Computed values

| crystal | system | theory | remark | result |
|---|---|---|---|---|
| m-hafnium dioxide | Si–Ta defect pair (Si_Hf–Ta_Hf), charge +1, atom: Ta with 7 O at 1.96 to 2.24 Å, part of the defect | PBEsol ΔSCF on r2SCAN geometries | such values missed their lab check, which had only other elements; the frozen core may make Ta's shifts 10 to 20% too large | Ta 4f BE shift referenced to the tantalum-on-hafnium defect with charge +1 -0.35 eV |
| sandwich of non-crystalline HfO₂ between TaN(001) slabs (oxygen content raised by 4.8 atoms per nm²) | Ta atom (bonded to 1 H at 1.88 Å, 1 O at 2.06 Å and 5 N at 2.11 to 2.40 Å; bonded to the added H; 0.4 Å outside the electrode's outer plane) at H on O's site (1.9 Å into the amorphous HfO2 from the electrode's outer plane) in a stack | PBEsol ΔSCF on r2SCAN geometries | atoms' shifts narrowly missed their lab check; one small model of the interface; the stack has a lower, rebuilt form; includes a wider rearrangement of the stack; atoms move off their sites | Ta 4f chemical shift relative to the same atom in the absence of the defect -0.48 eV; initial-state contribution to the Ta 4f core-level shift relative to the same atom without the defect -0.48 eV; Ta 4f chemical shift due to final-state effects, relative to the same atom in the defect-free system 0.00 eV |